Computed values

| Compound | System | Method | Remark | Result |
|---|---|---|---|---|
| aqueous cleavage of the Si-O bond of Si(C2H5)(CH3)2-OSiH3 (a cluster model of a silylated oxide or low-k film) by HF | 3 further explicit waters, etchant at 1 mol/L, direct path with no adduct | LC-ωPBE-D3(BJ)/SMD//B3LYP-D4 | this method missed its lab check | Gibbs free energy of the reactant complex relative to the separated reactants at 25 °C 25.7 kJ mol⁻¹; free-energy barrier from the separated reactants at 25 °C for forming Si–F and breaking Si–O with 4 H transfers 109.3 kJ mol⁻¹; ΔGPC relative to isolated reactants (T = 25 °C) 23.0 kJ mol⁻¹ |
| Si-Si bond-breaking attack of NH2O⁻(aq) on the SiH2F-SiH3 cluster model of silicon | 3 further explicit waters, etchant at 1 mol/L, associative path | ωB97M-V/C-PCM//B3LYP-D4 | this method missed its lab check | Gibbs free energy of the reactant complex relative to the separated reactants at 25 °C 24.0 kJ mol⁻¹; ΔG(INT1, adduct) at 25 °C relative to separated reactants -35.5 kJ mol⁻¹; relative free energy of TS2 at 25 °C (Si-O bond formation, separated reactants taken as zero) 10.3 kJ mol⁻¹; free energy of intermediate 2 (an adduct) with respect to the isolated reactants at 25 °C -9.0 kJ mol⁻¹; Gibbs energy of the third transition state relative to the separated reactants, Si-Si breaks, 25 °C 3.6 kJ mol⁻¹; ΔG(INT3) vs. separated reactants (bond broken, new group on the center, 25 °C) -42.6 kJ mol⁻¹ |
| cleavage of the Ti–O bond by aqueous HF2⁻ in the Ti(OH)F2-OTi(OH)3 cluster model of TiO2 | 3 further explicit waters, etchant at 1 mol/L, a path on which the metal first binds the new group | ωB97M-V/C-PCM//B3LYP-D4 | this method missed its lab check; includes the metal's uptake of water; the metal may hold too few waters; forms with a further bridge, which can be much lower, were left out | Gibbs free energy of the reactant complex relative to the separated reactants at 25 °C -49.6 kJ mol⁻¹; Gibbs energy of activation for TS1 measured from the separated reactants (Ti-F formation and H transfer, 25 °C) -26.8 kJ mol⁻¹; free energy of intermediate 1 (bond not yet cleaved, new ligand other than water bound to the metal) at 25 °C with respect to the separated reactants -79.3 kJ mol⁻¹; relative free energy of TS2 at 25 °C (Ti-F bond formation, separated reactants taken as zero) -45.2 kJ mol⁻¹; free energy of intermediate 2, with the bond unbroken and a new non-aqua ligand on the metal centre, relative to the isolated reactants at 25 °C -105.6 kJ mol⁻¹; relative free energy of TS3 (2 H transfers, 25 °C, isolated reactants = 0) -33.2 kJ mol⁻¹ |
| aqueous Ge(SiH3)3-OH + H3PO4 reaction (Ge–O cleavage, SiGe cluster model) | 3 further explicit waters, etchant at 1 mol/L, direct path with no adduct | PBE0-D3(BJ)/SMD//B3LYP-D4 | this method missed its lab check | Gibbs free energy of the reactant complex relative to the separated reactants at 25 °C 7.6 kJ mol⁻¹; ΔG(separated reactants → TS, 25 °C) for concerted Ge–O bond formation and cleavage with 2 H transfers 49.4 kJ mol⁻¹; ΔGPC relative to isolated reactants (T = 25 °C) -6.2 kJ mol⁻¹ |